Computed values

## Sn5Ge3Si4 (space group P3m1)
r²SCAN results
heat of formation: 0.16 eV/atom